Simulation summary

r2SCAN with spin–orbit coupling gives chalcopyrite InGaSb2 (remark: The undoped crystal's own electrons and holes change the coefficient by 10 μV/K or more up to 10¹⁸ per cm³ at 300 K, up to 10¹⁹ at 600 K and up to 10¹⁹ at 900 K, and the second set's often at heavier doping and lower temperature too. Those values, of which some even have their sign reversed, hang on the gap, and on giving electrons and holes the same relaxation time. r2SCAN usually makes a gap too narrow. HSE06 gives these bands a gap of 0.39 eV) an undoped electrical conductivity over relaxation time along the a axis at room temperature of 0.16 ×10¹⁸ per Ω m s, an undoped electrical conductivity over relaxation time along the a axis at 600 K of 0.59 ×10¹⁸ per Ω m s, an undoped electrical conductivity over relaxation time along the a axis at 900 K of 1.3 ×10¹⁸ per Ω m s, an undoped conductivity σ along lattice vector c divided by scattering time τ at room temperature of 0.16 ×10¹⁸ per Ω m s, an undoped conductivity σ along lattice vector c divided by scattering time τ at 600 K of 0.59 ×10¹⁸ per Ω m s and an undoped conductivity σ along lattice vector c divided by scattering time τ at 900 K of 1.3 ×10¹⁸ per Ω m s.
r2SCAN with spin–orbit coupling predicts that holes in the valence band of Cs2HgPdCl6 (I4/mmm) (remark: The undoped crystal's own electrons and holes change the coefficient by 10 μV/K or more up to 10¹⁸ per cm³ at 900 K, and the second set's often at heavier doping and lower temperature too. Those values hang on the gap, and on giving electrons and holes the same relaxation time. r2SCAN usually makes a gap too narrow. HSE06 gives these bands a gap of 2.15 eV) has a Seebeck coefficient α for a doping density of 1e+18/cm³ at 900 K of 528 uV/K, a Seebeck coefficient α for a doping density of 1e+19/cm³ at 900 K of 527 uV/K, a Seebeck coefficient α for a doping density of 1e+20/cm³ at 900 K of 333 uV/K and a Seebeck coefficient α for a doping density of 1e+21/cm³ at 900 K of 138 uV/K.
r2SCAN+U predicts that Mg2Co3O8 (P6_3mc) has a first moment of the normalized magnesium partial phonon density of states of 342 cm^-1, a first moment of the normalized cobalt partial phonon density of states of 358 cm^-1 and a first moment of the normalized oxygen partial phonon density of states of 506 cm^-1.
HSE06 with spin–orbit coupling gives electrons in SrLaScO4 (Cmc21) a Seebeck coefficient α for a doping density of 1e+18/cm³ at room temperature of -482 uV/K, a Seebeck coefficient α for a doping density of 1e+19/cm³ at room temperature of -289 uV/K, a Seebeck coefficient α for a doping density of 1e+20/cm³ at room temperature of -130 uV/K and a Seebeck coefficient α for a doping density of 1e+21/cm³ at room temperature of -48 uV/K.
HSE gives SnF3 (Fm-3m) a high-frequency dielectric constant of 2.30, a refr. index of 1.52, a birefringence magnitude of 0.000, a sub-bandgap reflectance of 0.042 and an electronic polarizability αe of 5.94 Å³ per formula unit.
r2SCAN+U and HSE06 predicts that Sc2Ti4O9 (Cc) has a largest squared electromechanical coupling factor for thickness-shear vibration of 1.1 %, a maximum clamped-film piezoelectric constant e31,f of 0.42 C/m² and a maximum energy harvesting figure of merit of 1.1 GPa.
r2SCAN and r2SCAN+rVV10 gives Mg2In2SeS4 (P-3m1) an εs of 10.9.
r²SCAN gives BaTeF6 (Fdd2) a strongest infrared line wavenumber of 467 cm^-1, a highest infrared intensity among the vibrational modes of 319 km/mol, an IR intensity summed over all modes of 2138 km/mol and a maximum polar-mode LO frequency ωLO of 620 cm^-1.
r²SCAN gives LiNdTiO4 (P4/nmm) a minimum Ti–O interatomic distance of 1.78 Å, a minimum Li–O interatomic distance of 2.00 Å and a minimum Nd–O interatomic distance of 2.34 Å.
r²SCAN gives Cu2MgSiS4 (Pmn21) an elastic compliance S11 at 0 K of 11.8 1/TPa, an elastic compliance S22 at 0 K of 12.3 1/TPa, an elastic compliance S33 at 0 K of 8.54 1/TPa, an elastic compliance S12 at 0 K of -5.14 1/TPa, an elastic compliance S13 at 0 K of -2.55 1/TPa and an elastic compliance S23 at 0 K of -2.15 1/TPa.
r²SCAN predicts that LaYbS3 (Pnma) (at T = 600 K) has a percentage ratio of third-order to harmonic forces under classical thermal sampling of 28, a percent 4-phonon contribution to τ⁻¹ of heat-carrying phonons of 22 and a wave-like tunneling share of κL in percent of 27.
HSE06 with spin–orbit coupling predicts that electron carriers in As2Se2S (C2/m) has a Seebeck coefficient α for a doping density of 1e+18/cm³ at 900 K of -553 uV/K, a Seebeck coefficient α for a doping density of 1e+19/cm³ at 900 K of -360 uV/K, a Seebeck coefficient α for a doping density of 1e+20/cm³ at 900 K of -186 uV/K and a Seebeck coefficient α for a doping density of 1e+21/cm³ at 900 K of -81 uV/K.
r2SCAN+rVV10 gives AlPSe3S (P1) (at T = 300 K) a 50% quantile of the κL-weighted phonon frequency distribution of 42 cm^-1 and a 90% quantile of the κL-weighted phonon frequency distribution of 118 cm^-1.
r²SCAN predicts that MgPdO3 (R3c) (at T = 300 K) has a cutoff frequency for 50% of the phonon heat transport in 100 nm grains of 135 cm^-1 and a cutoff frequency for 90% of the phonon heat transport in 100 nm grains of 283 cm^-1.
r2SCAN and r2SCAN+rVV10 predicts that Ba2GeS5 (Cm) has a maximum Pockels coefficient r_max of 7.83 pm/V, a maximum n³r of 87.1 pm/V and a maximum electro-optic figure of merit n³r/ε (ε along the field) of 6.38 pm/V.
r2SCAN+rVV10 predicts that BaAsSe3 (P2_1/c) (at T = 600 K) has a κL ∥ a (within one 100 nm grain) of 0.43 W/(m·K), an intragrain lattice thermal conductivity along b for a grain size of 100 nm of 0.41 W/(m·K) and a grain-interior phonon thermal conductivity parallel to c at 100 nm grain size of 0.54 W/(m·K).
r²SCAN gives BaMgO2 (Cmcm) a one-dimensional rms displacement of Ba atoms at 0 K of 0.037 Å, a one-dimensional rms displacement of Mg atoms at 0 K of 0.048 Å and a one-dimensional rms displacement of O atoms at 0 K of 0.062 Å.
r2SCAN+rVV10 gives CuIn3Sb2Te2 (P-4m2) (at T = 600 K) a phonon thermal conductivity along the a axis of 3.1 W/(m·K), a lattice thermal conductivity along the b axis of 3.1 W/(m·K) and a κL,c of 2.5 W/(m·K).
r2SCAN+U gives ZnNiF5 (C2/c) a vibrational free energy at 50 K of 53 meV/atom, a vibrational free energy at 100 K of 51 meV/atom, a vibrational free energy at 200 K of 38 meV/atom, a vibrational free energy at 298 K of 17 meV/atom, a vibrational free energy at 600 K of -86 meV/atom and a vibrational free energy at 1000 K of -279 meV/atom.
r²SCAN predicts that Ir5Sn7 (I4mm) has an electrical resistivity at 300 K of 64.0 uOhm cm.
r2SCAN with spin–orbit coupling predicts that electron carriers in TlAsF6 (R-3) has a Seebeck coefficient α for a doping density of 1e+18/cm³ at 900 K of -728 uV/K, a Seebeck coefficient α for a doping density of 1e+19/cm³ at 900 K of -529 uV/K, a Seebeck coefficient α for a doping density of 1e+20/cm³ at 900 K of -333 uV/K and a Seebeck coefficient α for a doping density of 1e+21/cm³ at 900 K of -152 uV/K.
r²SCAN predicts that A-type Sm2O3 has a cV(298 K) of 0.296 kJ/(kg K).
HSE06 with spin–orbit coupling predicts that holes in the valence band of LiB2N2H11 (P2_1/c) has a Seebeck coefficient α for a doping density of 1e+18/cm³ at room temperature of 735 uV/K, a Seebeck coefficient α for a doping density of 1e+19/cm³ at room temperature of 536 uV/K, a Seebeck coefficient α for a doping density of 1e+20/cm³ at room temperature of 340 uV/K and a Seebeck coefficient α for a doping density of 1e+21/cm³ at room temperature of 160 uV/K.
r²SCAN gives CaTm2S4 (Pnma) (at T = 600 K) a phononic part of the thermal conductivity of 1.8 W/(m·K), a kL (no isotope scattering) of 1.8 W/(m·K), a lattice thermal conductivity at a grain size of 100 nm of 1.4 W/(m·K), a lattice contribution to the thermal diffusivity of 1.0 mm²/s, a volumetric heat capacity at constant volume of 1.77 MJ/(m³ K) and a heat-capacity-weighted mean anharmonic linewidth relative to frequency (%) of 3.9.
r2SCAN+U predicts that BaMn2V2O8 (I4_1/acd) has a one-dimensional rms displacement of Ba atoms at 0 K of 0.040 Å, a one-dimensional rms displacement of Mn atoms at 0 K of 0.044 Å, a one-dimensional rms displacement of V atoms at 0 K of 0.039 Å and a one-dimensional rms displacement of O atoms at 0 K of 0.061 Å.
r²SCAN predicts that KAlF4 (P2_1/m) has a F a-axis RMS displacement at 298 K of 0.126 Å, an rms displacement of F along the b axis at 298 K of 0.104 Å and a r.m.s. amplitude of thermal vibration of F along the c-axis at T = 298 K of 0.122 Å.
r²SCAN predicts that BaSrSn (Pnma) has a cV(298 K) of 0.215 kJ/(kg K).
r²SCAN gives ZnO (P6_3mc) a strongest infrared line wavenumber of 394 cm^-1, a highest infrared intensity among the vibrational modes of 668 km/mol, an IR intensity summed over all modes of 1012 km/mol and a maximum polar-mode LO frequency ωLO of 563 cm^-1. In experiments on ZnO (wurtzite, P63mc), the zone-centre LO phonon is 583 cm⁻¹ (E1, bulk, Raman).
r2SCAN+rVV10 and r2SCAN gives KF·2H2O (Pmc21) a largest squared electromechanical coupling factor for thickness-shear vibration of 3.9 %, a maximum clamped-film piezoelectric constant e31,f of 0.16 C/m² and a maximum energy harvesting figure of merit of 0.67 GPa.
PBEsol+U predicts that CrWO4 (Cmmm) has a maximum polar-mode LO frequency ωLO of 790 cm^-1.
r²SCAN predicts that Hg3S2F2 (I2_13) has an average self-force constant of Hg of 118 N/m, an average self-force constant of S of 157 N/m and an average self-force constant of F of 23 N/m.
r²SCAN gives beta-NaHSO4 a S a-axis RMS displacement at 298 K of 0.111 Å, an rms displacement of S along the b axis at 298 K of 0.113 Å, a r.m.s. amplitude of thermal vibration of S along the c-axis at T = 298 K of 0.111 Å, an O a-axis RMS displacement at 298 K of 0.143 Å, an rms displacement of O along the b axis at 298 K of 0.140 Å and a r.m.s. amplitude of thermal vibration of O along the c-axis at T = 298 K of 0.142 Å.